DFT results

compound  symmetry  system  method  strain along the (001) plane normal [%]
Si<sub>2</sub>GeSn  P-4m2, No. 115  -0.75% biaxial strain in the (001) plane  DFT (PBE)  0.577
Sr2ZrTiO6  P4/mcc  +2% biaxial strain in the (001) plane  DFT (PBEsol)  -1.115
ZrTiO4  I-4m2  +1% biaxial strain in the (001) plane  DFT (PBEsol)  -1.314
Ca<sub>3</sub>Hf<sub>3</sub>Cd<sub>2</sub>C<sub>2</sub>  P-4m2, No. 115  -1.5% biaxial strain in the (001) plane  r2SCAN meta-GGA  1.302